When a Zn atom (bonded to 5 O; 3.94 Å from the defect) at an O vacancy holding one H (charge -1; as H on metal; the missing O was bonded to 3 In and 1 Ga; nearest metals In at 2.1 Å, In at 2.3 Å, Ga at 2.4 Å, In at 2.6 Å and Ga at 3.7 Å) in amorphous form of InGaZnO4 is calculated with r2SCAN (remark: such values missed their lab check; a learned potential made the glass; metals trap two of the electrons, and in HSE06 such forms are almost never as stable as charge +1), the C_Q (e²qQ/h) of ⁶⁷Zn is 20.7 MHz and the asymmetry parameter of the nuclear quadrupole interaction is 0.79. We ran r²SCAN+rVV10 on the etch step (*O)3SiBr + HCl(g) → (*O)2SiBrCl + *OH (HCl breaking the Si-O back bond) on α-cristobalite SiO2(101) slab terminated by 4.9 single Si–OH groups per nm² of surface (cell area 1.63 nm²) (remark: this method missed its lab check on barriers) and found that its activation barrier relative to the adsorbed reactants is 1.71 eV, its E_TS (relative to separated reactants) is 1.37 eV and its E_a (reverse) is 0.45 eV. We ran ωB97M-V//r²SCAN+rVV10 on the reaction Hf(NMe2)4 → HfC8H24N4(H)* (in which the surface's O-H bond parts, with what it took from the surface in brackets; Hf(NMe2)4 = tetrakis(dimethylamido)hafnium) at a full inhibitor layer of bis(dimethylamino)dimethylsilane (bound by SiMe2(NMe2)2 + H* → SiC4H12N* + C2H7N; 1.7 per nm²) on OH-terminated amorphous HfO2 (6.7 OH nm⁻²) (surface cell area 1.19 nm²) (remark: not checked against measurements; one patch of a glass that a learned potential made) and found that its apparent activation energy relative to the separated reactants is -0.38 eV, its activation energy from the adsorbed state is 0.67 eV and its transition-state energy difference between the inhibited and uninhibited surfaces (inhibited − uninhibited, each at its best site) is 2.27 eV. When the Br–vacancy complex in hexagonal ruthenium in P6_3/mmc, no. 194 (bromine with 12 Ru in its first coordination shell) is calculated with RPBE on rescaled r²SCAN geometries (remark: not checked against measurements; the small cell strains the interstitial, raising its energy), the interstitial Br–vacancy binding energy without zero-point correction (positive = attractive) is 7.82 eV and the energy released when the vacancy captures an interstitial Br atom (positive if exothermic, with r²SCAN zero-point correction) is 7.86 eV.